We ran HSE on a Si• dangling bond, back-bonded to C, C and O, near the SiO₂/3C-SiC(001) interface (0.8 Å into the 3C-SiC from interface 1) (remark: one site in one model; this method failed its lab check) and found that its defect effective U parameter centered on charge state 0 is 0.93 eV. We ran HISS on an O vacancy near the interface of a SiO₂ layer on the polar faces of Al₀.₂₅Ga₀.₇₅N (2.6 Å deep in a-SiO₂ beyond interface no. 1 (metal-polar Al₀.₂₅Ga₀.₇₅N(0001)), site bound to 2 Si) (remark: one site in one model; the same calculation in HSE06 missed its lab check) and found that its defect effective U parameter centered on charge state +1 is -0.87 eV.